the study of doping limits (r2SCAN, against HSE06's band edges) run on Be₈Se₃S₅ [Cm] finished: n-type pinning energy below the CBM = 0.96 eV, p-type doping limit above the VBM = -0.56 eV
the study of doping limits (r2SCAN+rVV10, against HSE06's band edges) run on ZrSn₂Se₄ [Pbam] finished: n-type pinning energy below the CBM = 0.18 eV, p-type doping limit above the VBM = -0.41 eV